Calculated properties

[r2SCAN+rVV10] CaSn2Sb2 (space group R-3m), 121Sb Mössbauer spectrum: Sb isomer shift relative to InSb = 0.43 mm/s, Sb quadrupole interaction eQV_zz = 2.88 mm/s, electric field gradient (EFG) Vzz at antimony nuclei = -6.58 ×10²¹ V/m², electric field gradient asymmetry η at the antimony nucleus = 0.00